Bi/Rh(111) (single adatom, B step, triangular microfacet) was studied in transition-state theory on RPBE with PBEsol's prefactor (remark: the same calculation in r2SCAN+rVV10 missed its lab check on barriers), where its rate per path of hopping on the terrace (25 °C) equals 1.6e+09 s⁻¹, its rate per path of hopping on the terrace (100 °C) equals 6.1e+09 s⁻¹ and its rate per path of hopping on the terrace (250 °C) equals 2.9e+10 s⁻¹.
Within transition-state theory on r2SCAN+rVV10, one adsorbed Al atom at a B-type step (triangular microfacet) of Al(111) with an alternating Al–Mg step edge (remark: this method missed its lab check on barriers; the added element's arrangement is assumed) is found to have a rate per path of hopping on the terrace (25 °C) of 9.9e+10 s⁻¹.